Computed values

Calculations on Ba2SrCaSe3S (P1) with HSE06 yield a ΔE vs. Pm order of 2.419 meV per atom.
Calculations on Ac₂CrAlO₆ (P4/mmm) with CHGNet 0.3.0 (machine-learned potential) (remark: not the ground state) yield an incompressibility of 177 GPa.
Calculations on La₂OsIrSi₄ (Amm2) with SevenNet-0 (machine-learned potential) yield an incompressibility of 114 GPa.
With PBEsol, we obtain for MnCo₂Pt₉ (P4/mmm) a lowest zone-center optical phonon frequency (negative if imaginary) of 65.53 cm⁻¹.
With MACE-MPA-0 (machine-learned potential), we obtain for LaRuMnSi₂ (F222) a ΔHf of -0.7 eV per atom.
With GAM, we obtain for LiInGeS₄ (I-4) a second-order elastic constant C33 of 43.30 GPa, a second-order elastic constant C44 of 22.78 GPa, a ν_VRH of 0.271, a longitudinal sound velocity vl (polycrystalline) of 3.921 km/s, an aggregate shear-wave velocity VS of 2.199 km/s and an elastic Debye temperature θD of 249.0 K.
Calculations on Sc2Cu2GeSiSb2 (P-4m2) with HSE06 (remark: without LO-TO splitting) yield an ω_max(Γ) of 242 cm⁻¹.
Calculations on BaRhO6Br (P312) with PBEsol (remark: without LO-TO splitting) yield an ω_max(Γ) of 673 cm⁻¹.
With rVV10, we obtain for C₂H₅N₃S₃ (Cc) a ΔHf of 0.0 eV per atom.
Calculations on Pd₃In₇ (Im-3m) with PBEsol (remark: doubtful) yield an electronic density of states near the Fermi level (within about 0.4 eV) of 0.286 states/eV per atom.
With HSE06+D3, we obtain for C₇H₉N (Fdd2) (pressure: 0.5 GPa) a calculated bandgap of 5.3 eV.
Calculations on AgHg2GaS2Se2 (Cm) (on the lattice of AgCd2GaS2Se2) with PBEsol yield a calculated bandgap of 0.0 eV.
With M06-SX, we obtain for PtNi₃O₆ (R3) (remark: not the ground state) a total magnetic moment per atom of 0.4 Bohr magnetons per atom.
With WC, we obtain for NiPt₆In (P4/mmm) (+2% equibiaxial strain in (100)) an electronic density of states near the Fermi level (within about 0.2 eV) of 1.336 states/eV per atom.
Calculations on Fe₂P₂N₃Br₃ (P1) with evGW0@r2SCAN (remark: doubtful) yield a calculated min. direct gap of 0.700 eV.
Calculations on Sc2RuAu (Fm-3m) (on the lattice of Sc2RuPd) with vdW-DF-C09 yield a second-order elastic constant C44 of 71.53 GPa, a ν_VRH of 0.392, a longitudinal sound velocity vl (polycrystalline) of 4.864 km/s, an aggregate shear-wave velocity VS of 2.048 km/s and an elastic Debye temperature θD of 270.8 K.
Calculations on Sr₂Zn₃Ga₄Pb (P-4m2) (uniaxial strain ∥ [110]: +1.6%, transverse dimensions constant) with r2SCAN yield an average distance from each atom to its closest neighbor of 2.759 Å, a minimum first-shell coordination distance d_min of Sr of 3.373 Å and a distance from strontium to the furthest atom in its first coordination sphere of 3.992 Å.
Calculations on TaRu₃ (I4/mmm) (in the unit cell of TaAl₃) with r2SCAN yield an incompressibility of 216 GPa.
Calculations on Sr₂LuBiO₆ (C2/m) with HSE06 yield a calculated bandgap of 3.7 eV.
Calculations on cadmium metatantalate (C2/m) with HSE06 (remark: doubtful) yield an electron band mass of 0.90 m_e.
Calculations on FeAg₃F₇ (Cmmm) (strained +1.8% in shear between [100] and [001]) with SevenNet-0 (machine-learned potential) yield an energy relative to the unstrained structure of 0.160 meV per atom and a shear stress component of 0.190 GPa.
Calculations on Zr2GaB (R-3m) (+0.5% biaxial strain in the (11-20) plane) with r2SCAN yield an atomic volume of 18 A^3/atom.
Calculations on lead zirconate (I4/m) (pressure: 5 GPa) with HSE06 yield a calculated bandgap of 2.9 eV.
Calculations on Ag₅Li₃ (P4/mmm) with optB88-vdW yield an atomic volume of 18 A^3/atom.